First-principles data

formula; symmetry; method; average Bader charge of Th [e]; average Bader charge of Ir [e]
Th7Ir3; P63mc; r2SCAN meta-GGA; 0.97; -2.27